formula  space group  method  result
EuMg₂  P6/mmm  r2SCAN  magnetic moment 2.5 μB/atom
HfSn₃S₆Se₂  C2  SevenNet-l3i5 (machine-learned potential)  bulk modulus 33 GPa